the ZrTi4N5(001) surface in Immm, orthorhombic (7.6 Å thick film) was studied in optB88-vdW, where its density of states within about 0.2 eV of the Fermi energy equals 0.560 states/eV per atom.